Computed values

Within r2SCAN meta-GGA, a N-on-O substitution (N_{O}) in InGaZnO4 [P2/m, No. 10] (cation-ordered cell, O site with 2 Ga + 2 Zn neighbours and average bond length 1.99 Å, M = 2 μB at charge +3, M = 1 μB at charge +2) (remark: one charge is never the lowest (negative U); the spin is unsure) is found to have a ΔQ (+3/+2) of 5.00 amu^½ Å and a largest atom displacement on changing charge state, +3/+2 of 0.41 Å.
Within ωB97M-V//ωB97X-D3(BJ), gaseous SrH2 (name: strontium dihydride) (remark: not checked against measurements) is found to have a vertical ionisation energy (VIE) of 7.79 eV, an IP_ad (cation rearranges during geometry optimization) of 5.52 eV, a vertical first electron affinity of 0.44 eV, an AEA of 0.54 eV and a vertical electron detachment energy of the anion of 0.62 eV.
PH3 adsorbed on Si(100)-(2×1), with one NH2 and one H on each dimer, and every NH2 on the same side of the row (coverage 0.85 per nm², intact) was studied in ωB97M-V//r2SCAN+rVV10 (remark: not checked against measurements), where its adsorption energy (negative if bound) equals -0.24 eV.
Within PBE0-D3(BJ), the gas-phase reaction ScCl2(hmds) → ScCl2 + hmds (hmds: bis(trimethylsilyl)amido) (remark: not checked against measurements) is found to have a bond dissociation enthalpy (BDE) at 298 K of 482.8 kJ mol⁻¹ and a reaction entropy at a temperature of 298 K and a pressure of 1 bar of 212 J/(mol K).
monoclinic (P21/c) ZrO2 with Sc on 6.25% of the cation sites and compensating vacancies on 1.56% of the O sites (clamped to the polar phase's (111) plane at +2% biaxial strain, in its own lowest orientation, one quasi-random Zr30Sc2O63 cell) was studied in r2SCAN+rVV10, where its ⟨Z*⟩ of Sc equals 3.92 e, its ⟨Z*⟩ of Zr equals 5.29 e and its ⟨Z*⟩ of O equals -2.64 e.
the aqueous species Au(NH3)2(H2O)2³⁺ (square planar, S = 0) was studied in B3LYP-D4/C-PCM with no outer waters, where its d(O–H) of the most positively charged hydrogen equals 0.979 Å, its zero-point vibrational energy equals 346.4 kJ mol⁻¹ and its co-ordination number of the gold centre equals 4.
An As-on-N substitution (As_{N}) in beta-Si3N4 (charge -1, spin 1/2, on the N site with 3 Si at a mean 1.74 Å, about C1 symmetry, nucleus: Si with 4 N at 1.72 to 1.80 Å and 1 Si at 2.44 Å, 2.44 Å from the atom with the most spin) was studied in r2SCAN on HSE06 geometries (remark: this charge is never the stable one), where its Voronoi spin population of the atom equals 0.175 electrons.
the first transition state in the aqueous cleavage of the Si-C bond of Si(OH)3-C2H5 (a cluster model of a low-k film, as made or after a plasma) by OH⁻ (3 further explicit waters, etchant at 1 mol/L, associative path; at this point: Si-O forms) was studied in ωB97M-V/SMD//B3LYP-D4, where its Si(central)–C(leaving) Wiberg index equals 0.75, its IAO atomic charge at the Si centre equals 1.79 e, its net atomic charge of the leaving C from IAO population analysis equals -0.73 e and its Wiberg bond index of the forming Si–O bond equals 0.23.
Interstitial H diffusion in TiSi2 [Cmcm, No. 63] (tunneling neglected, along the fastest direction [100]) was studied in RPBE + harmonic transition-state theory on rescaled r2SCAN geometries and vibrations (remark: not checked against measurements; most of the impurity would be trapped at vacancies, so a measured diffusivity would be lower), where its log10 diffusivity (m²/s, T = 100 °C) equals -9.2, its log10 diffusivity (m²/s, T = 400 °C) equals -7.8, its log10 diffusivity (m²/s, T = 800 °C) equals -7.3, its diffusion E_a (local Arrhenius slope, 400 °C) equals 0.21 eV and its log10 of the diffusion pre-exponential factor D_0 (m²/s) at 400 °C equals -6.3.
Within scalar-relativistic PBE0, a neutral Fe atom interacting with a neutral Te atom in vacuum (collision: head-on, energy: CM frame, electronic state: lowest found) (remark: not checked against measurements) is found to have a turning-point distance for a collision energy of 1000 eV of 0.618 Å and a turning-point distance for a collision energy of 3000 eV of 0.444 Å.
Within r2SCAN+rVV10, a free-standing (100) film of 6 cation layers cut from polar orthorhombic (Pca21) Hf0.5Zr0.5O2 (polar axis c, Hf and Zr in alternate planes, at -3% biaxial strain, bare) (remark: not checked against measurements) is found to have an effective co-ordination number of cation layer 1, counting inwards from the face with positive bound polarisation charge of 4.9, an effective co-ordination number of cation layer 2, counting inwards from the face with positive bound polarisation charge of 6.3, an effective co-ordination number of cation layer 3, counting inwards from the face with positive bound polarisation charge of 6.7, an effective co-ordination number of cation layer 4, counting inwards from the face with positive bound polarisation charge of 6.7, an effective co-ordination number of cation layer 5, counting inwards from the face with positive bound polarisation charge of 6.3 and an effective co-ordination number of cation layer 6, counting inwards from the face with positive bound polarisation charge of 4.9.
the reaction (EtCp)* → cyclo[C(CHCH3)CHCHCHCH]* + H* on Si-terminated NiSi2(111) was studied in harmonic transition-state theory on r2SCAN+rVV10//rev-vdW-DF2 (remark: the same calculation in rev-vdW-DF2 missed its lab check on barriers), where its log₁₀ of the forward rate constant k_f (s⁻¹) at 200 °C equals 5.9, its log₁₀ of the forward rate constant k_f (s⁻¹) at 300 °C equals 7.0, its log₁₀ of the forward rate constant k_f (s⁻¹) at 400 °C equals 7.7 and its log10(k_rev/s⁻¹) at 300 °C, per site at unit coverages equals 2.7.
A self-supporting film (orientation (111), thickness 1.24 nm) of Cu [Fm-3m, No. 225] (6 atomic layers thick, top surface covered by an ordered oxygen overlayer at 9 atoms nm⁻²) was studied in r2SCAN meta-GGA (remark: not checked against measurements; magnetic here, unlike the bulk, perhaps spuriously), where its oxygen adsorption energy ΔE_ads per adatom (referenced to ½ O2, negative if favorable, without zero-point correction) equals -1.14 eV.
the gas-phase protolysis AlH(CH3)2 + N2H4 → AlH(NH2NH)(CH3) + CH4 was studied in transition-state theory with Eckart tunneling on PBE0-D3(BJ)//ωB97X-D3(BJ) (remark: the same calculation in ωB97M-V missed its lab check on rates), where its base-10 logarithm of the limiting high-pressure rate constant k_∞ in cm³ molecule⁻¹ s⁻¹ at 100 °C equals -15.1, its base-10 logarithm of the limiting high-pressure rate constant k_∞ in cm³ molecule⁻¹ s⁻¹ at 200 °C equals -14.9, its base-10 logarithm of the limiting high-pressure rate constant k_∞ in cm³ molecule⁻¹ s⁻¹ at 300 °C equals -14.8 and its base-10 logarithm of the limiting high-pressure rate constant k_∞ in cm³ molecule⁻¹ s⁻¹ at 400 °C equals -14.6.
the reaction Ru(cymene)(chd)(g) + 8 N2H4(g) → Ru(s) + 16 HCN(g) + 19 H2(g) (chd: 1,3-cyclohexadiene, cymene: p-cymene) was studied in CCSD(T) with measured sublimation enthalpies, where its change in enthalpy on reaction, ΔH, at 298 K equals 12.42 eV.
A C atom (in C3H9Si; bonded to 3 H and Si, and to Mo of the surface; one of 2 alike) of the adsorbed product of the step SiHMe3 → SiMe3* + H* on bare (110)-oriented molybdenum surface (0.89 nm⁻² coverage) was studied in PBEsol ΔSCF on r2SCAN+rVV10 geometries (remark: its lab check passed, but had no case like this; the product may have lower forms), where its C 1s binding energy (referenced to the Fermi level, calibrated to one measured line) equals 283.96 eV.